First-principles data

ClInS4Sb2 (C2/m), holes | r²SCAN + SOC | peak relaxation-time-normalized power factor at 300 K 8.6 ×10¹⁰ W/(m K² s) | peak relaxation-time-normalized power factor at 600 K 22 ×10¹⁰ W/(m K² s) | peak relaxation-time-normalized power factor at 900 K 33 ×10¹⁰ W/(m K² s)
Ba3O7Sn2 (Cmmm), negative charge carriers (e⁻) | r²SCAN + SOC | peak relaxation-time-normalized power factor at 300 K 2.4 ×10¹⁰ W/(m K² s) | peak relaxation-time-normalized power factor at 600 K 6.5 ×10¹⁰ W/(m K² s) | peak relaxation-time-normalized power factor at 900 K 11 ×10¹⁰ W/(m K² s)
CuHg2AlS4 (I-4), electrons | r²SCAN + SOC (remark: The undoped crystal's own electrons and holes change the coefficient by 10 μV/K or more up to 10¹⁸ per cm³ at 600 K and up to 10¹⁹ at 900 K, and the second set's often at heavier doping and lower temperature too. Those values hang on the gap, and on giving electrons and holes the same relaxation time. r2SCAN usually makes a gap too narrow. HSE06 gives these bands a gap of 1.33 eV) | peak relaxation-time-normalized power factor at 300 K 1.3 ×10¹⁰ W/(m K² s) | peak relaxation-time-normalized power factor at 600 K 3.6 ×10¹⁰ W/(m K² s) | peak relaxation-time-normalized power factor at 900 K 6.6 ×10¹⁰ W/(m K² s)
wurtzite aluminium arsenide (P63mc), negative charge carriers (e⁻) | r²SCAN + SOC | peak relaxation-time-normalized power factor at 300 K 41 ×10¹⁰ W/(m K² s) | peak relaxation-time-normalized power factor at 600 K 100 ×10¹⁰ W/(m K² s) | peak relaxation-time-normalized power factor at 900 K 170 ×10¹⁰ W/(m K² s)